Calculated properties

Task: estimate the r2SCAN+rVV10 result for KNaCd2Br6 (space group R3).
Answer: calculated smallest direct gap 2.54 eV

Q: What does HSE06 give for SnNiLuLi (space group F-43m, cubic)?
A: The calculated smallest direct gap is 1.09 eV, the bandgap calculated with spin–orbit coupling (SOC) is 0.53 eV and the calculated minimum direct band gap with spin-orbit coupling is 1.06 eV.

Q: What does HSE06 give for AlInZnTeSe3 (space group P1, triclinic)?
A: The calculated smallest direct gap is 2.15 eV, the bandgap calculated with spin–orbit coupling (SOC) is 2.05 eV and the calculated minimum direct band gap with spin-orbit coupling is 2.05 eV.

Q: What does HSE06 give for ZrPm3K3S8 (space group R-3m, rhombohedral) (remark: 4f levels left out)?
A: The calculated smallest direct gap is 2.71 eV.

Task: estimate the HSE06 result for As2O3 (space group P21, monoclinic).
Answer: calculated smallest direct gap 4.42 eV and bandgap calculated with spin–orbit coupling (SOC) 4.28 eV
In experiments on As2O3 (monoclinic, P21/c), the band gap is 4.0 eV. In experiments on As2O3 (phase not stated), the band gap is 4.0 eV.

Q: What does HSE06 give for C13H16N2O4 (space group P-1, triclinic)?
A: The calculated smallest direct gap is 2.68 eV and the bandgap calculated with spin–orbit coupling (SOC) is 2.68 eV.

Task: estimate the HSE06 result for CdCa2Cs3F9 (space group P-3m1, trigonal).
Answer: calculated smallest direct gap 7.93 eV and bandgap calculated with spin–orbit coupling (SOC) 7.82 eV

Task: estimate the HSE06 result for TlH2AsO4 (space group Fdd2, orthorhombic).
Answer: calculated smallest direct gap 5.51 eV, bandgap calculated with spin–orbit coupling (SOC) 5.25 eV and calculated minimum direct band gap with spin-orbit coupling 5.33 eV

Task: estimate the HSE06 result for MoTaFeO6 (space group P42nm, tetragonal).
Answer: calculated smallest direct gap 1.39 eV

Task: estimate the HSE06 result for AsO2 (space group P-1, triclinic).
Answer: calculated smallest direct gap 4.94 eV and bandgap calculated with spin–orbit coupling (SOC) 4.68 eV

Q: What does HSE06 give for La2Pr2O4Se3 (space group Amm2) (remark: 4f levels left out)?
A: The calculated smallest direct gap is 2.30 eV.

Task: estimate the GW (G0W0@r2SCAN) result for ferroelectric Ta2Bi2SrO9.
Answer: calculated smallest direct gap 4.21 eV, QP renormalization factor Z_VBM 0.77, quasiparticle renormalization factor Z at the CBM 0.81, bandgap calculated with spin–orbit coupling (SOC) 4.17 eV and calculated minimum direct band gap with spin-orbit coupling 4.22 eV
As measured, it has a band gap of 3.94 eV (photoconductivity).

Q: What does HSE06 give for Rb2SiSeS2 (space group C2/m)?
A: The calculated smallest direct gap is 3.70 eV and the bandgap calculated with spin–orbit coupling (SOC) is 3.49 eV.

Task: estimate the HSE06 result for TlRb2CsCl4 (space group P2/m, monoclinic).
Answer: calculated smallest direct gap 5.18 eV, bandgap calculated with spin–orbit coupling (SOC) 4.87 eV and calculated minimum direct band gap with spin-orbit coupling 4.92 eV

Task: estimate the HSE06 result for Bi3NaO4At2 (space group Amm2, orthorhombic).
Answer: calculated smallest direct gap 2.33 eV, bandgap calculated with spin–orbit coupling (SOC) 0.95 eV and calculated minimum direct band gap with spin-orbit coupling 1.01 eV

Q: What does r2SCAN+U give for Pu3CrCs2O12 (space group C2/m, monoclinic)?
A: The calculated smallest direct gap is 0.96 eV and the bandgap calculated with spin–orbit coupling (SOC) is 0.71 eV.

Task: estimate the HSE06 result for Zn3Ni4Sb2O12 (space group C2/c).
Answer: calculated smallest direct gap 2.10 eV and bandgap calculated with spin–orbit coupling (SOC) 2.10 eV

Q: What does HSE06 give for TiInNiSe3 (space group P21/m, monoclinic)?
A: The calculated smallest direct gap is 0.19 eV.

Task: estimate the HSE06 result for K4Ag2AsP (space group Amm2).
Answer: calculated smallest direct gap 1.96 eV and bandgap calculated with spin–orbit coupling (SOC) 1.81 eV

Q: What does HSE06 give for MnBi3O7 (space group Pm, monoclinic)?
A: The calculated smallest direct gap is 1.23 eV and the bandgap calculated with spin–orbit coupling (SOC) is 1.23 eV.

Task: estimate the HSE06 result for C8H20Br2N2 (space group P21/c, monoclinic).
Answer: calculated smallest direct gap 6.27 eV and bandgap calculated with spin–orbit coupling (SOC) 6.13 eV

Task: estimate the r2SCAN+rVV10 result for Na3IrCl7 (space group Cm).
Answer: calculated smallest direct gap 0.24 eV

Q: What does HSE06 give for Tl4AtCl3 (space group Cmmm, orthorhombic)?
A: The calculated smallest direct gap is 2.40 eV, the bandgap calculated with spin–orbit coupling (SOC) is 1.83 eV and the calculated minimum direct band gap with spin-orbit coupling is 1.83 eV.

Task: estimate the HSE06 result for Ba2Sb2O5 (space group P21/c, monoclinic).
Answer: calculated smallest direct gap 2.73 eV, bandgap calculated with spin–orbit coupling (SOC) 2.73 eV and calculated minimum direct band gap with spin-orbit coupling 2.73 eV

Q: What does r2SCAN+U give for YCrTiO5 (space group Pbam)?
A: The calculated smallest direct gap is 2.74 eV.

Task: estimate the HSE06 result for NbGdSrBaO6 (space group P-1, triclinic).
Answer: calculated smallest direct gap 4.62 eV

Task: estimate the HSE06 result for Ruddlesden–Popper TiPrNaO4 (remark: 4f levels left out).
Answer: calculated smallest direct gap 4.36 eV

Q: What does r2SCAN+rVV10 give for C16H19BrO3S (space group P-1, triclinic)?
A: The calculated smallest direct gap is 3.47 eV.

Q: What does HSE06 give for Sb4O5F2 (space group P21/c, monoclinic)?
A: The calculated smallest direct gap is 4.25 eV, the bandgap calculated with spin–orbit coupling (SOC) is 3.83 eV and the calculated minimum direct band gap with spin-orbit coupling is 4.15 eV.

Q: What does HSE06 give for monoclinic perovskite ScBiO3?
A: The calculated smallest direct gap is 4.05 eV, the bandgap calculated with spin–orbit coupling (SOC) is 3.62 eV and the calculated minimum direct band gap with spin-orbit coupling is 3.78 eV.

Q: What does r2SCAN+rVV10 give for USm3Rb3S8 (space group R-3m, rhombohedral) (remark: 4f levels left out)?
A: The calculated smallest direct gap is 0.98 eV.

Q: What does HSE06 give for HfSm2S5 (space group Pnma, orthorhombic) (remark: 4f levels left out)?
A: The calculated smallest direct gap is 1.86 eV, the bandgap calculated with spin–orbit coupling (SOC) is 1.82 eV and the calculated minimum direct band gap with spin-orbit coupling is 1.82 eV.